Calculated properties

* Ti$_4$NiAl (#97): r2SCAN meta-GGA mass density 4.838 g/cm^3, mean nearest-neighbour distance 2.583 Å, a-axis lattice constant 6.290 Å, c 4.810 Å, mean Ti-site bond distance (CN = 15) 3.009 Å
* ordered Cs$_{0.5}$Rb$_{1.5}$Se (#115): WC reciprocal of the direction-averaged inverse hole effective mass 2.034 m_e, arithmetic mean of the Voigt and Reuss shear moduli 6.42 GPa, Young's modulus (Voigt–Reuss–Hill average) 16.80 GPa, stiffness matrix element C11 22.97 GPa, stiffness matrix element C12 11.90 GPa
* MnAl2Te4 (I-42m), +2.25% shear strain between [001] and [110]: evGW0@r2SCAN calculated band gap 2.57 eV
* K$_6$Hg$_3$O (#12), at 2 GPa: DFT (PBEsol) frequency of the lowest Γ-point optical mode (negative values denote imaginary frequencies) 16.87 cm⁻¹